Within harmonic transition-state theory on r2SCAN+rVV10//rev-vdW-DF2, N2H4* → NH2NH* + H* on Ru(0001) (remark: the same calculation in rev-vdW-DF2 missed its lab check on barriers) is found to have a log10 k_f(200 °C) in s⁻¹ of 5.6, a log10 k_f(300 °C) in s⁻¹ of 7.0, a log10 k_f(400 °C) in s⁻¹ of 7.9, a log10 of the reverse rate constant in s⁻¹ at 300 °C, per site at unit coverages of -0.7 and a log10 of the reactive sticking probability at 300 °C of 0.0.